DFT results

At the r2SCAN+rVV10 level, P63/mmc Be(0001) on Fm-3m CaS(100) (remark: this method failed a lab check: work of separation) shows a work of interfacial separation of 0.603 J/m^2.
At the r2SCAN+rVV10 level, monoclinic MoO<sub>2</sub> (010) on cubic SrTe (100) (remark: this method failed a lab check: work of separation) shows a work of interfacial separation of 0.673 J/m^2.
At the r2SCAN+rVV10 level, trigonal NiTe<sub>2</sub> (0001) on tetragonal SnO<sub>2</sub> (110), coincidence cell 2 shows a minimum interfacial distance of 2.14 angstrom and an interfacial dipole of -1.27 eV.
At the r2SCAN+rVV10 with HSE06 band edges level, cubic Si (110) covered by cubic TiPtSn (110) shows a ΔE<sub>v</sub> (TiPtSn relative to Si) of -0.00247 eV and a ΔE<sub>c</sub> (TiPtSn relative to Si) of 0.0875 eV.
At the r2SCAN+rVV10 level, P63/m Si3N4(10-10) on F-43m SiGe(110) shows a work of interfacial separation of 2.69 J/m^2, a minimum interfacial distance of 1.75 angstrom and an interfacial dipole of -0.442 eV.
At the r2SCAN+rVV10 with HSE06 band edges level, orthorhombic Si<sub>2</sub>N<sub>2</sub>O (110) covered by SiC (110) [F-43m] shows a ΔE<sub>v</sub> (SiC relative to Si<sub>2</sub>N<sub>2</sub>O) of 1.42 eV and a ΔE<sub>c</sub> (SiC relative to Si<sub>2</sub>N<sub>2</sub>O) of -3.01 eV.
At the r2SCAN+rVV10 with HSE06 band edges level, tetragonal Ca<sub>4</sub>As<sub>2</sub>O (001) covered by rock-salt NaI (100) shows a ΔE<sub>v</sub> (NaI relative to Ca<sub>4</sub>As<sub>2</sub>O) of -1.84 eV and a ΔE<sub>c</sub> (NaI relative to Ca<sub>4</sub>As<sub>2</sub>O) of 0.772 eV.
At the r2SCAN+rVV10 level, fcc Cu (100) on hexagonal WN (10-12) shows a work of interfacial separation of 4.05 J/m^2, a minimum interfacial distance of 2.49 angstrom and a V<sub>CPD</sub> of 0.226 eV.
At the HSE06 with spin–orbit coupling level, Si0.75Ge0.25/Ge on Si0.75Ge0.25(001) shows a ΔE<sub>c</sub> (Ge relative to Si<sub>0.75</sub>Ge<sub>0.25</sub>) of 0.348 eV, a ΔE<sub>v</sub> (Si<sub>0.75</sub>Ge<sub>0.25</sub> relative to Ge) of -0.784 eV, a calculated bandgap of Si<sub>0.75</sub>Ge<sub>0.25</sub> of 1.02 eV and a calculated bandgap of Ge of 0.583 eV.
At the r²SCAN level, cubic Fe<sub>5</sub>MnRh<sub>2</sub> (Pn-3m) shows a net magnetization of 2.5 μB per atom.
According to r²SCAN, monoclinic Ga<sub>3</sub>HfLu<sub>2</sub>N<sub>3</sub>Ti<sub>3</sub> (Cm) has a modulus of rigidity of 92 GPa and a Young's modulus of 227 GPa.
According to r²SCAN, orthorhombic B<sub>8</sub>C<sub>4</sub>ScTi<sub>3</sub>V<sub>4</sub>W<sub>4</sub> (Pmm2) has an incompressibility of 285 GPa.
According to HSE06 with spin–orbit coupling, a Si<sub>0.84375</sub>Ge<sub>0.15625</sub>/Si<sub>0.53125</sub>Ge<sub>0.46875</sub> heterostructure, pseudomorphic on Si(001) has a ΔE<sub>c</sub> (Si<sub>0.53125</sub>Ge<sub>0.46875</sub> relative to Si<sub>0.84375</sub>Ge<sub>0.15625</sub>) of 0.122 eV, a ΔE<sub>v</sub> (Si<sub>0.84375</sub>Ge<sub>0.15625</sub> relative to Si<sub>0.53125</sub>Ge<sub>0.46875</sub>) of -0.324 eV, a calculated bandgap of Si<sub>0.84375</sub>Ge<sub>0.15625</sub> of 1.00 eV and a calculated bandgap of Si<sub>0.53125</sub>Ge<sub>0.46875</sub> of 0.799 eV.
At the r2SCAN+rVV10 with HSE06 band edges level, rhombohedral KHoS<sub>2</sub> (0001) covered by cubic CaS (100) (remark: 4f levels left out) shows a ΔE<sub>v</sub> (CaS relative to KHoS<sub>2</sub>) of -2.74 eV and a ΔE<sub>c</sub> (CaS relative to KHoS<sub>2</sub>) of -2.52 eV.
At the r²SCAN level, Ca3MgHf2Zr2O12 (P42/n) shows a mass per unit volume of 5.79 g cm⁻³, a formation energy with respect to competing phases of 46 meV/atom and a cohesive energy E<sub>c</sub> of 6.85 eV per atom.
According to r2SCAN+rVV10, hexagonal AlN (0001)B on cubic BP (111)A, coincidence cell 3 has a work of interfacial separation of 4.16 J/m^2, a minimum interfacial distance of 1.63 angstrom and an interfacial dipole of -2.34 eV.
At the r2SCAN+rVV10 with HSE06 band edges level, TiSi<sub>2</sub> (010) [Cmcm] deposited on tetragonal ZnP<sub>2</sub> (001) (remark: this method failed a lab check: a barrier's change between two metals on one substrate) shows an electron barrier height of 1.08 eV and a hole barrier height of 1.04 eV.
At the r2SCAN+rVV10 level, Fm-3m Pt(100) on Fm-3m LiCl(100) (remark: this method failed a lab check: work of separation) shows a work of interfacial separation of 0.601 J/m^2.
According to PBEsol, PdHf3O8 (P2) has an incompressibility of 182 GPa.
At the r2SCAN+rVV10 level, P4/nmm BiOCl(001) on Pnma Sb2S3(100) shows a work of interfacial separation of 0.224 J/m^2, a minimum interfacial distance of 3.36 angstrom and an interfacial dipole of -0.0808 eV.
At the r2SCAN+rVV10 level, bcc Ta (110) on hexagonal PtSn (10-10) shows a work of interfacial separation of 3.05 J/m^2, a minimum interfacial distance of 2.70 angstrom and a V<sub>CPD</sub> of 0.432 eV.
At the r2SCAN+rVV10 level, Fm-3m HfN(100) on Pm-3n Nb3Au(100) shows a work of interfacial separation of 2.96 J/m^2, a minimum interfacial distance of 2.11 angstrom and a V<sub>CPD</sub> of -1.70 eV.
According to r²SCAN, MgPd (P4/mmm) has a calculated band gap of 0.0 eV.
At the r²SCAN level, the Cu/Ir metal–metal heterointerface shows a specific interface energy σ<sub>int</sub> of 0.650 J/m^2 and an ideal work of adhesion of 3.44 J/m^2.
According to r²SCAN, Ta6AlC6O2 (P-4m2) has a net magnetization of 0.0 μB per atom.
At the HSE06 with r2SCAN's spin-orbit shift level, MoTeSe/PtTe<sub>2</sub> bilayer shows a calculated bandgap of PtTe<sub>2</sub> of 0.646 eV and a calculated bandgap of MoTeSe of 1.59 eV.
According to r2SCAN+rVV10 with HSE06 band edges, cubic CdTe (100) covered by tetragonal CuAlSe<sub>2</sub> (110), coincidence cell 2 has a ΔE<sub>v</sub> (CuAlSe<sub>2</sub> relative to CdTe) of -0.281 eV and a ΔE<sub>c</sub> (CuAlSe<sub>2</sub> relative to CdTe) of 0.737 eV.
According to HSE06 with spin–orbit coupling, an In<sub>0.6875</sub>Ga<sub>0.3125</sub>As/In<sub>0.4375</sub>Al<sub>0.5625</sub>As<sub>0.625</sub>P<sub>0.375</sub> heterostructure, pseudomorphic on In<sub>0.75</sub>Al<sub>0.25</sub>As(001) has a ΔE<sub>c</sub> (In<sub>0.4375</sub>Al<sub>0.5625</sub>As<sub>0.625</sub>P<sub>0.375</sub> relative to In<sub>0.6875</sub>Ga<sub>0.3125</sub>As) of 0.854 eV, a ΔE<sub>v</sub> (In<sub>0.6875</sub>Ga<sub>0.3125</sub>As relative to In<sub>0.4375</sub>Al<sub>0.5625</sub>As<sub>0.625</sub>P<sub>0.375</sub>) of 0.293 eV, a calculated bandgap of In<sub>0.6875</sub>Ga<sub>0.3125</sub>As of 0.405 eV and a calculated bandgap of In<sub>0.4375</sub>Al<sub>0.5625</sub>As<sub>0.625</sub>P<sub>0.375</sub> of 1.55 eV.
According to r2SCAN+rVV10, hexagonal NbSe<sub>2</sub> (0001) on hexagonal Pt<sub>2</sub>B (10-10) has a work of interfacial separation of 1.26 J/m^2, a minimum interfacial distance of 2.16 angstrom and a V<sub>CPD</sub> of 0.225 eV.
According to r²SCAN, tetragonal CuNa<sub>3</sub>O<sub>12</sub>Ta<sub>4</sub> (P-4m2) has an in-plane strain for the best match to the Si(001) substrate without symmetry breaking of 0.0 %, a minimum matching area on Si(001) within 2% lattice mismatch of 59 Å², a lattice mismatch strain with Si(001) for the best simple match that retains symmetry of 0.0 % and a misfit strain for the best simple lattice match to Si(001) of 0.0 %.
At the r²SCAN level, SiGe (001) contacted by V<sub>3</sub>Si shows an interfacial energy per unit area (γ<sub>int</sub>) of 1.06 J/m^2.
At the r²SCAN level, orthorhombic ScMn2SiC (Cmcm, #63) shows an E<sub>form</sub> of -0.5 eV per atom.